Compound  Space group  Case  Theory  Remark  Result
amorphous SiOCN with 11% H (modelled as Si40O40N18C10H14)  -  one NH3 molecule  r²SCAN on r²SCAN+rVV10 geometries  not checked against measurements; the glass is a bond-switching model  5-cell median of the bottleneck energy on the easiest permeation path through the glass, relative to the permeant in vacuum 0.66 eV; median diffusion barrier over 5 cells (highest point on the lowest-barrier path through the glass, relative to the lowest-energy site) 1.21 eV
HCl adsorbed on bare α-MoO3(010)  -  coverage 0.77 per nm², intact  r²SCAN+rVV10  -  q_ads (Bader, net) 0.02 e; adsorption-induced change in vacuum level, ΔE_vac 0.02 eV
CH2C(O)CHCCHC_ads on ruthenium (0001)  -  -  r²SCAN+rVV10//rev-vdW-DF2  the same calculation in rev-vdW-DF2 missed its lab check  ΔE_f (vs. CH4(g), H2O(g), H2(g)) 5.75 eV
α-quartz SiO2  P3221  Al on Si's site next to C on Si's site, charge 0, spin 1/2, about C1 symmetry, nucleus: Si with 4 O at 1.60 to 1.66 Å, 1.66 Å from the atom with the most spin  DD-PBE0 on HSE06 geometries  the isotropic part lacks core polarization  ²⁹Si isotropic hyperfine coupling constant 39.4 MHz; anisotropic ²⁹Si hyperfine constant b (A∥ = a + 2b) -0.63 MHz
Al(C2H5)3F* + RuF4* → Al(C2H5)2F* + Ru(C2H5)F4* on RuAl(100) (Al termination)  -  -  harmonic transition-state theory on RPBE//rev-vdW-DF2  the barrier may be too low, as DFT didn't follow the whole path  log10 of the forward rate coefficient in s⁻¹ per surface site at 200 °C, for unit coverages of the reactants -0.5; log10 of the forward rate coefficient in s⁻¹ per surface site at 300 °C, for unit coverages of the reactants 1.9; log10 of the forward rate coefficient in s⁻¹ per surface site at 400 °C, for unit coverages of the reactants 3.6; log10 of the reverse reaction rate per site in s⁻¹ at unit coverages and 300 °C 2.1
CH3CH2CH2_ads on molybdenum (110)  -  -  rev-vdW-DF2  -  minimum adsorbate–surface C–Mo distance 2.25 Å; minimum adsorbate–surface H–Mo distance 2.02 Å; intra-adsorbate C–C bond length 1.52 Å; d_C–H of the adsorbed species 1.17 Å
SiF2 on hydroxylated monoclinic HfO2(-111) with 2.3 terminal and 2.3 bridging OH per nm²  -  intact molecule, surface coverage 0.76 nm^-2  RPBE-D3//r²SCAN+rVV10  not checked against measurements  binding energy to the surface (negative if bound) -1.54 eV
gas-phase ion-pair formation e⁻ + Ir(EtCp)(CO) → Ir(EtCp)⁻ + CO⁺ + e⁻  -  -  B2GP-PLYP-D3(BJ)//ωB97X-D3(BJ)  not checked against measurements; a ground state's spin is unsure  0 K thermochemical limit for the reaction 16.04 eV
otherwise H-covered Si(001)-2×1  -  band of the bend of SiH bonded to three Si (4 modes per cell) at the reacting site after the step Cl* + H* → HCl(g) (with one atom from each of two neighbouring top atoms that aren't dimerised (SiH-Cl and SiH-H); each site atom also has an outer H), 2.4 nm² cell  DFT-PBEsol  not checked against measurements; the product may have lower forms  infrared band strength per cell for out-of-plane polarisation 0.3 km/mol
titanium silicide (TiSi)  No. 62  glide by [010] on the (101) slip plane, slip between neighbouring atomic layers 1.02 Å apart, cell setting with b < c < a  PBEsol on r²SCAN geometries  not checked against measurements  unstable stacking energy, atoms relaxed laterally as well as along the fault normal 2013 mJ/m²
gas-phase unimolecular decomposition of the MnBr(CO)5 cation to the MnBr(CO)4 cation and neutral CO  -  -  ωB97M-V//ωB97X-D3(BJ)  not checked against measurements; far from the other functionals; the double hybrid and the other functionals disagree; a ground state's spin is unsure  energy change on dissociation at 0 K 0.21 eV
bare (100) face of TiN  -  surface Ti atom (bonded to 5 N, and to S of the adsorbate; 0.1 Å below the adsorbate-free surface's top heavy atom) beside intact adsorbed PhSH, surface coverage 0.86 nm⁻²  PBEsol ΔSCF on r²SCAN+rVV10 geometries  its lab check passed, but had no case like this  binding energy offset of the titanium 2p3/2 photoemission peak from the substrate's own peak 0.04 eV
gaseous MoH2⁻  -  sextet, anion of: molybdenum dihydride  ωB97X-D3(BJ)  -  zero-point energy correction 0.193 eV
2H-AlN  -  carbon interstitial, charge +3, spin 1/2, about C3v symmetry, nucleus: C with 3 N at 1.46 to 1.47 Å and 3 Al at 2.24 to 2.25 Å, part of the defect and with the most spin  PBEsol on HSE06 geometries  this charge is never the stable one; a lower, rearranged state exists  carbon-13 contact hyperfine coupling 241 MHz; ¹³C anisotropic hyperfine parameter b (A∥ = a + 2b) 49.6 MHz; Voronoi atomic spin population ρ 0.453 electrons
decomposition of Nb(N(CH3)2)4* to Nb(N(CH3)2)3* and N(CH3)2* on the silicon-terminated (10-12) surface of NbSi2  -  -  RPBE//rev-vdW-DF2  -  barrier height from the adsorbed reactant to the transition state 0.43 eV
tantalum silicide (TaSi2)  No. 180  vacancy-assisted platinum migration, replacing tantalum, with a tantalum-site vacancy as its partner  PBEsol on r²SCAN geometries  the same calculation in r2SCAN missed its lab check; an upper bound  Q at fixed vacancy concentration 5.35 eV